First-principles data

We ran r²SCAN on tungsten at the Σ3 (111) coherent twin boundary with a [1-10] tilt axis in fcc rhodium (1.33 at/nm² of solute) (remark: this method missed its lab check) and found that its solute segregation energy from its most stable site in bulk Rh to the most favourable segregation site (negative for exothermic segregation) is -0.06 eV.